formula  space group  system  theory  remark  result
SiO$_{2}$(101) (α-cristobalite, 4.9 single silanols/nm²)  -  gain peak (mostly the O-H stretch of OH bonded to Si) in the infrared difference spectrum (after less before, reacting groups only, field normal to the surface, 20 cm-1 line width) of the step O-H* + MoCl5 → O-MoCl4* + HCl, cell covering 1.6 square nanometres  r2SCAN+rVV10  such values missed their lab check in r2SCAN+rVV10; the product may have lower forms  band position (harmonic approximation) 3815 cm^-1
polar orthorhombic hafnium oxide  No. 29  H-Sr pair (H$_{i}$–Sr$_{Hf}$), charge -3, C1 symmetry, local vibrational mode: the highest of 3  RPBE at r2SCAN's lattice  -  harmonic wavenumber ν̃ 1475 cm^-1
2×1-reconstructed (100) face of silicon with one hydrogen atom chemisorbed on every dimer atom  -  band of the rock of CH3 bonded to C (mixed with the rock of CH2 bonded to two C; rock of CH2 bonded to C and Si; one mode per cell) at the reacting site after the step Si-H* + Si(nPr)(OMe)3 → Si-Si(nPr)(OMe)2* + MeOH, cell covering 1.2 square nanometres  r2SCAN+rVV10  the product may have lower forms  band position (harmonic approximation) 794 cm^-1
amorphous InGaZnO4 with 6.9 OH per nm²  -  loss peak (mostly the O-H stretch of OH bonded to Ga) in the infrared difference spectrum (after less before, reacting groups only, field normal to the surface, 20 cm-1 line width) of the step O-ZrCl3* + H2O → O-ZrCl2(OH)* + HCl (earlier: ZrCl4 binds at O-H and loses Cl as HCl), 1.2 nm² cell  r2SCAN+rVV10  such values missed their lab check in r2SCAN+rVV10; one small patch, and a learned potential made the glass; other bonds also changed, which the equation doesn't show; the product may have lower forms  band position (harmonic approximation) 3795 cm^-1
clean Mo(110) surface  -  band of the symmetric Mo-C stretch of CH3 bonded to three Mo (one mode per cell) at the reacting site after the step InMe3 → InMe2* + Me*, cell covering 1.1 square nanometres  rev-vdW-DF2  such values missed their lab check in r2SCAN+rVV10; the product may have lower forms  band position (harmonic approximation) 401 cm^-1
clean Ru(0001) surface  -  band of the symmetric W-F stretch of F bonded to Ru and W (one mode per cell) at the reacting site after the step WF5* → WF4* + F* (earlier: WF6 dissociates at its bond to F), cell covering 1.0 square nanometres  r2SCAN+rVV10  such values missed their lab check in r2SCAN+rVV10; the product may have lower forms  band position (harmonic approximation) 555 cm^-1
β-silicon nitride  -  Ti-Mg pair (Ti$_{Si}$–Mg$_{Si}$), charge -1, C1 symmetry, local vibrational mode: the highest of 4, mostly of atoms other than the defect's Mg  PBEsol at r2SCAN's lattice  -  harmonic wavenumber ν̃ 1178 cm^-1
clean W(110) surface  -  band of the W-F stretch of F bonded to Mo and W (mixed with the antisymmetric Mo-F stretch of F bonded to Mo and W; 3 modes per cell) at the reacting site after the step MoF6 → MoF5* + F*, cell covering 1.1 square nanometres  rev-vdW-DF2  such values missed their lab check in r2SCAN+rVV10; the product may have lower forms  harmonic band position averaged over modes with intensities as weights 308 cm^-1
zincblende Si$_{0.5}$Ge$_{0.5}$  -  F-P pair (F$_{i}$–P$_{Ge}$), an ordered alloy, charge 0, C3v symmetry, local vibrational mode: the 2nd highest of 5, 2-fold degenerate  r2SCAN  -  harmonic wavenumber ν̃ 434 cm^-1; harmonic mode frequency ω (64-site supercell, Brillouin zone sampled at one point) 438 cm^-1
SH/H-terminated Ge(100)-(2×1) (one of each per dimer, all SH on the same side of the dimer row)  -  band of the S-H stretch of SH bonded to Ge (mixed with the S-H stretch of weakly hydrogen-bonded SH bonded to Ge; 2 modes per cell) at the reacting site before the step S-H* + Hf(NMe2)4 → S-Hf(NMe2)3* + HNMe2, cell covering 1.3 square nanometres  PBEsol  -  harmonic band position averaged over modes with intensities as weights 2535 cm^-1
H-covered In0.5Ga0.5P(001)-2×2  -  band of the antisymmetric deformation of CH3 bonded to Zn (2 modes per cell) at the reacting site after the step Zn(CH3)2(g) + H* → ZnCH3* + CH4(g) (at a surface P atom; with one H on each dimer), 1.3 nm² cell  PBEsol  the product may have lower forms  harmonic band position averaged over modes with intensities as weights 1371 cm^-1
gallium arsenide (GaAs)  -  vacancy-Be pair (V$_{Ga}$–Be$_{Ga}$), charge -1, Cs symmetry, local vibrational mode: the 2nd highest of 3  r2SCAN  the ground state's spin is unsure; a nearby empty level may soften the modes too much  harmonic wavenumber ν̃ 466 cm^-1; harmonic mode frequency ω (64-site supercell, Brillouin zone sampled at one point) 470 cm^-1